Within PBEsol, L10 ZnPt in P4/mmm, #123 is found to have an elastic Debye temperature of 304.0 K.